Compound  Space group  Method  Remark  E_form [eV atom⁻¹]  experiment
NiCu3  P-6m2, no. 187  PBE  -  0.02  -
CaGeN2  R-3m, no. 166  PET-OMat-S (machine-learned potential)  -  -0.26  -
AgCuGe2  P-3m1, no. 164  PET-OMat-S (machine-learned potential)  -  0.13  -
In2AlP2As  P3m1, no. 156  PBE  -  -0.33  -
ZrW2  Fd-3m  PBEsol  -  -0.14  -
W2AlN  P63/mmc  PW91  doubtful: it includes the strain energy of another functional's geometry  -0.03  -
MoRu2Al  Fm-3m, no. 225  LDA  -  -0.29  -
Ti2NbRu3  P4/mmm  vdW-DF-cx  doubtful: it includes the strain energy of another functional's geometry  -0.59  -
CaNi2Si2  I4/mmm, no. 139  PBEsol  -  -0.69  -
In2AlNAs2  I-4m2, no. 119  PBE  -  -0.08  -
c-boron nitride  -  r2SCAN  doubtful: it includes the strain energy of another functional's geometry  -1.32  formation enthalpy -266.8 kJ/mol (cubic (c-BN), 298 K, fluorine combustion calorimetry)
B2NAs  P-4m2, no. 115  LDA  -  -0.24  -